With DFT (r2SCAN), we obtain for the (01-14) surface of Sc2VC2 (space group P-3m1) a surface energy of 2.16 J/m2.
Calculations on L10 CoNi with DFT (r2SCAN) yield a density of 9.19 g/cm³, an energy above competing phases of 12 meV/atom, a cohesive energy of 4.70 eV/atom and a states at Fermi level of 0.62 per eV per atom.
Calculations on Ni2SiO4 (space group Fd-3m) with HSE06, on the structure from r2SCAN+U, of the electrons alone, at long wavelengths yield a birefringence of 0.000 and a refractive index of 1.950. Experimentally, Ni2SiO4 (orthorhombic, Pnma) has a refractive index of 2.019 (at 589 nm, greatest principal value).
With DFT-PBEsol, we obtain for hexagonal Sc3NbAs4 (space group P63/mmc, #194) a volume of 19.0 Å³/atom.
Calculations on hexagonal Sn3RuS4 (space group P63mc, #186) with DFT (r2SCAN) yield an energy of formation of -0.49 eV/atom.
Calculations on Ta4WPd3Se (space group P4/nmm) with DFT (r2SCAN) yield a density of 14.01 g/cm³, an energy above competing phases of 37 meV/atom, a cohesive energy of 6.46 eV/atom and a states at Fermi level of 0.42 per eV per atom.
With r2SCAN+U, we obtain for CuNb2O6 (space group P222) an energy of formation of -2.50 eV/atom.
Calculations on the (10-10) surface of wurtzite CdSe (space group P63mc) with r2SCAN+rVV10 yield a surface energy of 0.43 J/m2.
Calculations on orthorhombic Cu6AlSi (space group Pmm2, #25) (spin-orbit: if heavy) with DFT (r2SCAN) yield a resistivity at 300 K of a square wire 8 nm wide in r2SCAN, with any correction for spin-orbit coupling of 12.0 μΩ cm.
With r2SCAN+rVV10, we obtain for monoclinic SrCu2SnGeTe4 (space group Cm, #8) an energy of formation of -0.46 eV/atom.
With r2SCAN+U, we obtain for cubic Ni3MnO4 (space group Pm-3m, #221) a volume of 9.6 Å³/atom.
With strained cells' stresses (r2SCAN+rVV10), we obtain for trigonal GeSiBr (space group P-3m1, #164) (temperature: 300, bands: hse06, carriers: electrons, doping: 19) a longitudinal modulus, as AMSET was given it of 64 GPa.
With phonons alone in r2SCAN, at 300 K, we obtain for hexagonal Nb2AlB6 (space group P6/mmm, #191) a mean free path of electrons at 300 K in r2SCAN of 7.0 nm.
Calculations on rhombohedral Th2CN (space group R-3m, #166) with DFT-PBEsol yield a logarithmic mean energy of the phonons that couple of 26.4 meV, a London penetration depth without defects of 51 nm, a coherence length without defects of 302 nm, a spread of the superconducting gap over the Fermi surface of 39 % and a product of λ and the phonons' mean square energy of 505 meV².
With DFT (r2SCAN), we obtain for triclinic ordered Ba0.5Ca0.5O2 (space group P-1, #2) (remark: without LO-TO splitting) a top optical phonon of 930 cm-1.
With the Boltzmann equation for a metal (r2SCAN, scaled by Ziman's formula, with PBEsol's spin-orbit correction), we obtain for tetragonal Th2Bi3Te (space group P4mm, #99) (spin-orbit: if heavy) a phonon-limited resistivity at 77 K by Ziman's formula in r2SCAN, with any correction for spin-orbit coupling of 4.82 μΩ cm.